{"formula": "GdAl", "sg": "Pbcm", "case": "(101) surface", "xc": "r2SCAN", "work function [eV]": 3.2}
{"formula": "cadmium metaarsenate", "sg": "P-31m", "xc": "G0W0 from r²SCAN, before the exciton", "calculated band gap by G0W0, before the exciton [eV]": 4.92}
{"formula": "Ba₆PdCu(0001)", "sg": "P-31c", "xc": "r2SCAN", "surface energy [J/m²]": 0.4}
{"formula": "Cu₃Mg₂AsO₆", "sg": "C2/m", "xc": "r2SCAN", "formation energy [eV per atom]": -1.7}
{"formula": "cesium stannate", "sg": "Cmcm", "xc": "HSE06", "calculated least direct gap [eV]": 4.19, "calculated band gap with spin-orbit coupling [eV]": 4.18}
{"formula": "indium(III) selenide", "sg": "P31m", "experiment": "In2Se3 (orthorhombic): density = 5.67 g/cm³; In2Se3 (phase not stated): cohesive energy = 3.05 eV per atom (heats of formation)", "xc": "r²SCAN+rVV10", "density [g/cm³]": 5.60, "energy above competing phases [meV/atom]": 41, "cohesive energy [eV/atom]": 3.31}
{"formula": "ThCr₂Si₂", "sg": "I4/mmm", "xc": "r2SCAN", "net magnetic moment [μB per atom]": 0.0}
{"formula": "Ge3SiO", "sg": "P3", "case": "interstitial H", "xc": "the study of a defect (r²SCAN, against HSE06's band edges)", "defect's formation energy in mid-gap, under the growth that favours it [eV]": 1.54}